Computed values

r2SCAN run on Cu2GaAlSe4 in P222_1 finished: shear modulus = 32 GPa, Young's modulus of elasticity = 83 GPa
HSE06 run on NaAg5Si3O9 in P2_1/c finished: calculated Eg (direct) = 2.65 eV
r2SCAN+DMFT at 600 K with a fixed double counting, paramagnetic, from the conductivity under 0.5 eV run on DyFeB4 in Cmmm, double counting: fixed, bands: r2scan, kelvin: 600, wavelength: 5000 finished: DMFT plasma energy from the partial conductivity sum rule with a cutoff of 0.5 eV = 3.40 eV
r2SCAN+rVV10 run on YAB (yttrium aluminum borate) finished: magnetic moment per atom = 0.00 μB/atom
r2SCAN run on Ag5InSn in C2/c, (11-1) surface finished: γ_surf = 0.74 J/m²
optB86b-vdW run on SO2Cl2 in Fdd2 finished: volume per atom = 21.4 A^3/atom
HSE06 run on MoRuGe4 in Cm finished: ΔHf = -0.16 eV per atom
r2SCAN+DMFT at 600 K with no U on the anions run on LaTiN2 in Pnma, double counting: following, bands: r2scan, kelvin: 600, wavelength: 5000 finished: calculated paramagnetic-state gap in the dynamical mean-field theory calculation of optical properties = 0.0 eV, DMFT-calculated reflectivity R at λ = 5000 nm = 86 %, DMFT absorption coefficient at 5000 nm = 25.3 per μm, ratio of DMFT to DFT optical spectral weight up to 0.5 eV = 98 %, solar absorptivity of the planar metal surface from dynamical mean-field theory = 61 %, light transmittance τv (metal film, thickness 10 nm, DMFT) = 52 %
r2SCAN run on Cs2CuVTe3S in P-1 finished: ΔHf = -0.90 eV per atom
HSE06 run on LiAlSiTe4 in I-4 finished: calculated Eg (direct) = 2.64 eV
r2SCAN run on AlMoO4 in C2/m finished: magnetic moment per atom = 0.00 μB/atom
r2SCAN run on LuScAl2O6 in P2_1/m finished: bulk modulus B0 = 225 GPa